Task: estimate the r2SCAN+rVV10 result for Co2Si (Fm-3m, cubic) (-1% biaxial strain in the (001) plane).
Answer: DOS near EF (about ±0.2 eV) 1.219 states/eV per atom, average electron speed at the Fermi level 3.262 10⁵ m/s, DOS spin polarization near EF -54.26 %, maximum atom-resolved spin moment 0.407 Bohr magnetons, E_strain 2.022 meV atom⁻¹ and avg. in-plane stress (+ = tension) -2.926 GPa

Task: estimate the AM05 result for ordered In0.5Al0.5S (I4/mcm, tetragonal).
Answer: DOS near EF (about ±0.2 eV) 0.066 states/eV per atom

Task: estimate the TASK result for AlFe3 (Fm-3m, cubic) (+2% biaxial strain in the (001) plane, other dimensions held).
Answer: DOS near EF (about ±0.2 eV) 0.791 states/eV per atom, average electron speed at the Fermi level 3.404 10⁵ m/s, DOS spin polarization near EF -65.37 % and maximum atom-resolved spin moment 2.820 Bohr magnetons
In experiments on unstrained AlFe3 (Fm-3m), the ordered moment is 1.46 μB (for Fe, Fe II site, average).

Q: What does revTPSS give for α-WP2 (-3% uniaxial strain along [100])?
A: The DOS near EF (about ±0.2 eV) is 0.278 states/eV per atom.

Task: estimate the WC result for Co3Ru3NbTa (P4mm, tetragonal).
Answer: DOS near EF (about ±0.2 eV) 1.099 states/eV per atom

Q: What does LAK give for AlPd2Y (P6_3/mmc, hexagonal)?
A: The DOS near EF (about ±0.2 eV) is 0.547 states/eV per atom.

Task: estimate the HSE12s result for CoPt3 (C2/m) (+2.4% biaxial strain in the (001) plane).
Answer: DOS near EF (about ±0.2 eV) 0.423 states/eV per atom, DOS spin polarization near EF -34.14 %, maximum atom-resolved spin moment 2.644 Bohr magnetons, E_strain 16.02 meV atom⁻¹ and avg. in-plane stress (+ = tension) 7.007 GPa
Experimentally, unstrained CoPt3 (L1_2 ordered, Pm-3m) has an ordered moment of 1.64 μB (for Co, bulk, chemically ordered, polarized neutron scattering).

Q: What does HSE06 give for LaAgMgCd4 (P4/mmm)?
A: The DOS near EF (about ±0.2 eV) is 0.632 states/eV per atom.

Q: What does LDA give for SnNi6Ta (P4/mmm, tetragonal) (on the lattice of TaPt6Sn)?
A: The DOS near EF (about ±0.2 eV) is 0.751 states/eV per atom.

Q: What does PBEsol give for IrCoLuGe2 (I-4m2, tetragonal) (+0.75% biaxial strain in the (001) plane)?
A: The DOS near EF (about ±0.2 eV) is 0.468 states/eV per atom, the E_strain is 1.527 meV atom⁻¹ and the avg. in-plane stress (+ = tension) is 1.899 GPa.

Q: What does PBEsol give for Ta2NbMo3 (R-3m) (on the lattice of Hf2NbMo3)?
A: The DOS near EF (about ±0.2 eV) is 0.743 states/eV per atom, the orientationally averaged unscreened plasma frequency is 4.171 eV, the ab-plane unscreened plasma frequency is 4.287 eV, the unscreened plasma frequency along c is 3.928 eV, the product of resistivity and electron mean free path, averaged over directions is 12.81 10⁻¹⁶ Ω m² and the resistivity–mean free path product in the basal plane is 12.45 10⁻¹⁶ Ω m².

Q: What does MS-B86bl give for Ga3InN3As (Cm, monoclinic)?
A: The DOS near EF (about ±0.2 eV) is 0.059 states/eV per atom.

Task: estimate the r2SCAN result for MgCa2BaO (P4/mmm, tetragonal) (on the lattice of BaSr2MgO).
Answer: DOS near EF (about ±0.2 eV) 0.614 states/eV per atom

Task: estimate the LAK result for Au2MoMg (P4/mmm, tetragonal) (on the lattice of MgMoIr2).
Answer: DOS near EF (about ±0.2 eV) 0.408 states/eV per atom and average electron speed at the Fermi level 5.836 10⁵ m/s

Q: What does r2SCAN+rVV10 give for Al2PdCuTa2 (C2/m, monoclinic)?
A: The DOS near EF (about ±0.2 eV) is 0.628 states/eV per atom.

Task: estimate the rVV10 result for 1T-TaSe2 (-1.6% uniaxial strain along [11-20]).
Answer: DOS near EF (about ±0.2 eV) 0.536 states/eV per atom, average electron speed at the Fermi level 5.115 10⁵ m/s, E_strain 2.181 meV atom⁻¹ and uniaxial stress (tension positive) -1.943 GPa

Q: What does PBEsol give for InLaSi (P6_3/mmc, hexagonal)?
A: The DOS near EF (about ±0.2 eV) is 0.275 states/eV per atom.

Task: estimate the LDA result for ZnCuRu (P4/nmm, tetragonal).
Answer: DOS near EF (about ±0.2 eV) 0.486 states/eV per atom

Task: estimate the HSE06 result for Ag2LaBaSb2 (P-3m1, trigonal).
Answer: DOS near EF (about ±0.2 eV) 0.435 states/eV per atom

Task: estimate the revTPSS result for Ir2TiCaGe (I-4m2, tetragonal).
Answer: DOS near EF (about ±0.2 eV) 0.652 states/eV per atom

Q: What does r2SCAN+rVV10 give for TaRuAl (Imma)?
A: The DOS near EF (about ±0.2 eV) is 1.012 states/eV per atom.

Task: estimate the LAK result for FeMn5 (P-62m, hexagonal).
Answer: DOS near EF (about ±0.2 eV) 1.177 states/eV per atom

Task: estimate the r2SCAN result for SnInAg2Sb2 (R3m, rhombohedral).
Answer: DOS near EF (about ±0.2 eV) 0.383 states/eV per atom

Q: What does PBEsol give for Nb3TaC3 (R3m, rhombohedral) (remark: doubtful: the average over energy may be far from the value at the Fermi level itself, and can even change the other way)?
A: The DOS near EF (about ±0.2 eV) is 0.382 states/eV per atom.